{"formula": "orthorhombic Co2SiGe", "sg": "Pmc21", "xc": "GGA-PBE", "calculated density [g cm⁻³]": 7.295, "mean distance to the closest neighbouring atom [Å]": 2.310, "cell parameter a [Å]": 3.044, "unit-cell parameter b [Å]": 6.085, "c [Å]": 5.372, "avg. NN distance at the Co site (10 neighbors) [Å]": 2.544}
{"formula": "rhombohedral Li2TaSbO6", "sg": "R-3", "xc": "GGA-PBE", "lowest zone-center optical phonon frequency (negative if imaginary) [cm-1]": 92.72, "average high-frequency dielectric constant": 4.635, "long-wavelength index of refraction (isotropic average)": 2.153, "Δn (ne − no)": 0.058}
{"formula": "orthorhombic Mg2RuO4", "sg": "Cmce", "xc": "SCAN", "remark": "doubtful: the run may have ended in a false, metastable or unconverged electronic or spin state", "density of states within about 0.4 eV of the Fermi energy [states/eV per atom]": 0.730, "spin polarisation in the vicinity of the Fermi level [%]": -1.72, "largest on-site spin moment [Bohr magnetons]": 0.078}
{"formula": "brookite TiO2", "sg": "Pbca", "case": "+0.8% biaxial strain in the (010) plane", "xc": "PET-MAD-S 1.6 (machine-learned potential)", "strain energy per atom [meV per atom]": 1.094, "direction-averaged in-plane stress σip (positive for tension) [GPa]": 2.041}